{"compound": "hafnium trisulfide (HfS₃)", "space_group": "P2₁/m", "system": "+3.6% shear, axes [100] and [010]", "method": "rVV10", "E(ε) − E(0) [meV per atom]": 2.850, "σ_shear [GPa]": 1.210}
{"compound": "Ba₂Sn₃O₈", "space_group": "C2/m", "system": "-1.5% isotropic strain within the (001) plane", "method": "r2SCAN", "E(ε) − E(0) [meV per atom]": 3.095, "mean in-plane stress σ∥ (positive = tensile) [GPa]": -2.062}
{"compound": "copper thiophosphate (Cu₃PS₄)", "space_group": "Pmn2₁", "system": "-0.8% isotropic strain within the (001) plane", "method": "r2SCAN", "E(ε) − E(0) [meV per atom]": 1.194, "mean in-plane stress σ∥ (positive = tensile) [GPa]": -1.411}
{"compound": "In₂AlBN₄", "space_group": "I-4", "system": "uniaxial strain ε = -1% along [110]", "method": "PBEsol", "E(ε) − E(0) [meV per atom]": 0.972, "uniaxial stress (tension positive) [GPa]": -2.645}